First-principles data

compound, system, functional, remark, result
helium–chromium neutral-atom pair in isolation, "lowest electronic state found, head-on collision, vs. center-of-mass energy", scalar-relativistic MP2, not checked against measurements, apsis of the collision at 1 eV 1.654 angstrom; apsis of the collision at 3 eV 1.344 angstrom; apsis of the collision at 10 eV 1.058 angstrom; apsis of the collision at 30 eV 0.804 angstrom; apsis of the collision at 100 eV 0.543 angstrom; apsis of the collision at 300 eV 0.366 angstrom
scandium–gold neutral-atom pair in isolation, "lowest electronic state found, head-on collision, vs. center-of-mass energy", scalar-relativistic Hartree-Fock, not checked against measurements, apsis of the collision at 1 eV 2.052 angstrom; apsis of the collision at 3 eV 1.926 angstrom; apsis of the collision at 10 eV 1.667 angstrom; apsis of the collision at 30 eV 1.393 angstrom; apsis of the collision at 100 eV 1.104 angstrom; apsis of the collision at 300 eV 0.866 angstrom
niobium–lanthanum neutral-atom pair in isolation, "lowest electronic state found, head-on collision, vs. center-of-mass energy", scalar-relativistic ωB97M-V, not checked against measurements, apsis of the collision at 1000 eV 0.709 angstrom; apsis of the collision at 3000 eV 0.510 angstrom
germanium–barium neutral-atom pair in isolation, "lowest electronic state found, head-on collision, vs. center-of-mass energy", scalar-relativistic MP2, not checked against measurements, apsis of the collision at 1000 eV 0.669 angstrom; apsis of the collision at 3000 eV 0.4719 angstrom
an isolated pair of neutral O and Ar atoms, "lowest electronic state found, head-on collision, by centre-of-mass energy", scalar-relativistic r2SCAN, not checked against measurements, apsis of the collision at 1000 eV 0.3437 angstrom; apsis of the collision at 3000 eV 0.2097 angstrom
mercury–thallium neutral-atom pair in isolation, "lowest electronic state found, head-on collision, vs. center-of-mass energy", scalar-relativistic r2SCAN, "not checked against measurements; lacks spin-orbit coupling, which matters here", apsis of the collision at 1 eV 2.327 angstrom; apsis of the collision at 3 eV 2.133 angstrom; apsis of the collision at 10 eV 1.876 angstrom; apsis of the collision at 30 eV 1.622 angstrom; apsis of the collision at 100 eV 1.333 angstrom
zinc–barium neutral-atom pair in isolation, "lowest electronic state found, head-on collision, vs. center-of-mass energy", scalar-relativistic CCSD(T), not checked against measurements, apsis of the collision at 1000 eV 0.652 angstrom; apsis of the collision at 3000 eV 0.4634 angstrom
chlorine–tin neutral-atom pair in isolation, "lowest electronic state found, head-on collision, vs. center-of-mass energy", scalar-relativistic ωB97M-V, not checked against measurements, apsis of the collision at 1 eV 1.796 angstrom; apsis of the collision at 3 eV 1.728 angstrom; apsis of the collision at 10 eV 1.581 angstrom; apsis of the collision at 30 eV 1.370 angstrom; apsis of the collision at 100 eV 1.077 angstrom; apsis of the collision at 300 eV 0.819 angstrom
argon–gallium neutral-atom pair in isolation, "lowest electronic state found, head-on collision, vs. center-of-mass energy", scalar-relativistic LDA, not checked against measurements, apsis of the collision at 1 eV 2.129 angstrom; apsis of the collision at 3 eV 1.859 angstrom; apsis of the collision at 10 eV 1.548 angstrom; apsis of the collision at 30 eV 1.271 angstrom; apsis of the collision at 100 eV 0.970 angstrom; apsis of the collision at 300 eV 0.720 angstrom
an isolated pair of neutral Cd and Sn atoms, "lowest electronic state found, head-on collision, by centre-of-mass energy", scalar-relativistic PBE0, not checked against measurements, apsis of the collision at 1 eV 2.191 angstrom; apsis of the collision at 3 eV 2.023 angstrom; apsis of the collision at 10 eV 1.771 angstrom; apsis of the collision at 30 eV 1.515 angstrom; apsis of the collision at 100 eV 1.236 angstrom; apsis of the collision at 300 eV 0.980 angstrom
an isolated pair of neutral K and Ir atoms, "lowest electronic state found, head-on collision, by centre-of-mass energy", scalar-relativistic ωB97M-V, "not checked against measurements; lacks spin-orbit coupling, which matters here", apsis of the collision at 1 eV 1.924 angstrom; apsis of the collision at 3 eV 1.762 angstrom; apsis of the collision at 10 eV 1.549 angstrom; apsis of the collision at 30 eV 1.331 angstrom; apsis of the collision at 100 eV 1.072 angstrom
technetium–bismuth neutral-atom pair in isolation, "lowest electronic state found, head-on collision, vs. center-of-mass energy", scalar-relativistic LDA, "not checked against measurements; lacks spin-orbit coupling, which matters here", apsis of the collision at 1 eV 1.952 angstrom; apsis of the collision at 3 eV 1.889 angstrom; apsis of the collision at 10 eV 1.746 angstrom; apsis of the collision at 30 eV 1.541 angstrom; apsis of the collision at 100 eV 1.261 angstrom